compound	space group	case	theory	r2SCAN+G0W0 band gap [eV]	smallest direct QP gap between same-spin bands from single-shot GW on r2SCAN [eV]	exchange splitting of the conduction band minimum from G0W0 on top of r2SCAN [eV]	exchange splitting of the valence band maximum from G₀W₀ on top of r²SCAN [eV]	observed
LiLa2FeO6	R-3	start: r²SCAN	G0W0 from r2SCAN	2.46	2.49	0.00	0.00	-
NbSiO4	I41/amd	start: r²SCAN	G0W0 from r2SCAN	2.39	2.72	0.00	0.00	-
hematite (diiron trioxide)	-	start: r²SCAN	G0W0 from r2SCAN	2.30	2.31	0.00	0.00	band gap 2.2 eV (hematite)
CuSr2F6	Cmce	start: r²SCAN	G0W0 from r2SCAN	6.66	6.89	1.61	0.20	-